Computed values

O dangling bond with three Hf back bonds close to the interface of amorphous HfO2 on monolayer MoS2, d_int = 1.5 Å (in a-HfO2, from interface #2)
functional: TASK
remark: one site in one model; the defect moves or rebonds away from this site; the same calculation in HSE06 missed its lab check
trap energy above the valence band of 1L MoS2, +1/-1 transition: 0.24 eV

O dangling bond on an O with a single Si neighbor near the interface of amorphous SiO2 on single-layer MoS2, d_int = 0.5 Å (in a-SiO2, from interface #1)
functional: HSE06+D3(BJ)
remark: one site in one model; a metastable level; includes a wider rearrangement of the stack; not converged with the cell's size; this method missed its lab check
trap energy above the valence band of 1L MoS2, +1/0 transition: 1.26 eV
transition level below conduction band of monolayer MoS2 (+1/0): 0.86 eV
Fermi level above the amorphous SiO2 VBM at which charge states +1 and 0 have equal formation energy: 3.96 eV
energy from the +1/0 transition level up to the amorphous SiO2 CBM: 3.51 eV
trap energy above the valence band of 1L MoS2, 0/-1 transition: 0.78 eV
transition level below conduction band of monolayer MoS2 (0/-1): 1.34 eV